DFT results

When an added F atom (bonded to 1 S at 1.57 Å; 0.2 Å into the monolayer MoS2 from the interface) at an S vacancy with added 2 F (charge +2; 1.2 Å into the monolayer MoS2 from the interface) in a stack of a-SiO2/ML-MoS2 is calculated with HSE06 on HSE06+D3(BJ) geometries (remark: one small model of the interface), the ground-state IAO charge of F is -0.40 e.